DFT results

1. a rearranged form of hydroxylated tetragonal SrTiO3(001), SrO-ended, with OH that bridge two Sr and lattice OH, after adsorbing 0.8 HF per nm², 1.21 nm² cell: r2SCAN+rVV10 (remark: a rebuilt layer, which a real surface needn't reach; from a provisional projection) mean F-Sr ICOHP (added F bonded to 2 Sr) -0.96 eV, mean F-Sr bond order ICOBI (added F bonded to 2 Sr) 0.11